DFT results

DFT-PBEsol run on Ca4Cu3Zn (Pmm2, #25), neutral Cu interstitial, 32-atom cell, from the pure elements finished: defect formation energy = 0.77 eV
DFT-PBEsol run on La2MnPd3Sb4 (C222), Sn substituting for Sb (site 2 of 3), 1 in 12 (remark: not the ground state) finished: lattice constant a = 6.406 Å, lattice constant b = 6.423 Å, lattice constant c = 10.81 Å, mean distance from the doped site to its 4 nearest neighbours = 2.675 Å, change in volume per atom = -0.284 %
DFT (LDA) run on CdSn7O8 (Pmm2), sheet, 2 layers finished: cleavage energy = 0.63 J/m²
DFT (LDA) run on (11-20)-oriented ordered ZnS0.5Te0.5 surface (R3m, #160), 6.1 Å film (remark: doubtful: it includes the strain energy of another functional's geometry) finished: surface energy = 0.42 J/m²
r2SCAN-L run on Sc2PBi (R-3m), La substituting for Sc, 1 in 14 (remark: doubtful: it includes the strain energy of another functional's geometry) finished: substitution energy = -0.06 eV
DFT-r2SCAN run on ScZr4Se8 (R-3m, #166), neutral vacant Se site (3-fold site), 26-atom cell, from the pure elements finished: defect formation energy = 3.96 eV
DFT (LDA) run on Ti4AuGaC2 (P-6m2) (remark: doubtful: the average over energy may be far from the value at the Fermi level itself, and can even change the other way) finished: density of states within about 0.4 eV of the Fermi level = 0.599 states/eV per atom
HSE12s run on (11-20)-oriented Zr4GaSnC2 surface (P-6m2, #187), 8.3 Å film finished: work function = 3.18 eV
mBEEF run on (100)-oriented Rb2PdSSe surface (Imm2, #44), 3.7 Å film finished: ionization potential = 3.85 eV
DFT-r2SCAN run on (001)-oriented VW2 surface (I4/mmm, #139), 18.5 Å film finished: work function = 4.24 eV
DFT-r2SCAN run on In3PAs2 (Pm, #6), S-on-P substitution (site 1 of 2), 1 in 4 finished: lattice constant a = 7.447 Å, lattice constant b = 4.299 Å, lattice constant c = 10.48 Å, mean distance from the doped site to its 4 nearest neighbours = 2.664 Å, change in volume per atom = 1.480 %
DFT-PBEsol run on (010)-oriented Hf6VZn5 surface (Cmmm, #65), 13.9 Å film finished: density of states within about 0.2 eV of the Fermi level = 0.836 states/eV per atom, largest spin moment on one atom = 0.000 μB
DFT-r2SCAN run on Ag4CuIn3 (P3m1), (11-20) surface, 6.1 Å film finished: work function = 4.26 eV
MS-B86bl run on ordered PdSnTe3.5Se0.5 (P1, #1) finished: density of states within about 0.4 eV of the Fermi level = 0.441 states/eV per atom
r2SCAN+D3(BJ) run on Al3B5P5As3 (P3m1, #156), Ti-on-Al substitution (site 2 of 3), 1 in 9 (remark: doubtful: the moment doesn't fit the electron count, so bands are partly filled on this k-mesh) finished: net spin moment of the cell = 1.327 μB, largest spin moment on one atom = 0.589 μB
DFT-PBEsol run on CoCu5Al4 (C2/m, #12), neutral vacant Cu site (next to 6 Al and 4 Cu), 30-atom cell, from the pure elements finished: defect formation energy = 1.14 eV